Simulation summary

formula  space group  method  density of states within about 0.4 eV of the Fermi level [states/eV per atom]
Ni₂Si (dinickel silicide)  I4/mmm  HSE06  0.403